Calculations on the band of the Si-N stretch of NH2 bonded to Si (mixed with the motion of the slab's own bonds; one mode per cell) at the reacting site before the step N-H* + SiMe3(NMe2) → N-SiMe3* + HNMe2 on dimerized Si(100)-(2×1) slab with one Si–NH2 and one Si–H bond per dimer (all Si–NH2 on the same side of the row) (computational cell 1.2 nm² in area) with rev-vdW-DF2 yield a mean bond distance of the stretching bonds of 1.758 angstrom. With DFT (PBEsol), we obtain for the band of the Si-O stretch of O bonded to Hf and Si (mixed with the bend of OH bonded to Hf and Si; motion of the slab's own bonds; the lower in wavenumber of 2 such; one mode per cell) at the reacting site before the step O-H* + (O)2HfCl2* → (O)3HfCl* + HCl (earlier: HfCl4 binds at O-H and loses Cl as HCl, then the grafted group loses Cl as HCl to another O-H) on amorphous SiO2 surface model (OH coverage = 4.1 nm⁻²) (computational cell 1.5 nm² in area) (remark: one small patch, and a learned potential made the glass) a mean bond distance of the stretching bonds of 1.614 angstrom. With DFT (PBEsol), we obtain for the band of the O-H stretch of OH bonded to Ge (4 modes per cell) at the reacting site before the step O-H* + HfCl4 → O-HfCl3* + HCl on dimerized Ge(100)-(2×1) slab with one Ge–OH and one Ge–H bond per dimer (all Ge–OH on the same side of the row) (computational cell 1.3 nm² in area) a mean bond distance of the stretching bonds of 0.976 angstrom. Calculations on the band of the N-H stretch of hydrogen-bonded NH2 bonded to Mo and Si (one mode per cell) at the reacting site after the step Mo(CO)6 → Mo(CO)5* + CO on β-Si3N4(0001) with 6.0 NH2/nm² and 6.0 NH/nm² (computational cell 1.5 nm² in area) with DFT (PBEsol) (remark: the product may have lower forms) yield a mean bond distance of the stretching bonds of 1.044 angstrom. With r2SCAN+rVV10, we obtain for the band of the antisymmetric Hf-F stretch of F bonded to two Hf (mixed with the skeletal bend at Hf bonded to five F and O; one mode per cell) on amorphous HfO2 with 6.7 × 10¹⁴ F atoms/cm² (computational cell 1.2 nm² in area) (remark: one small patch, and a learned potential made the glass) a mean bond distance of the stretching bonds of 2.111 angstrom, a bond-projected interatomic force constant in Cartesian coordinates of 7.0 eV/Å² and a contribution of the assigned motion to the band of 62 %.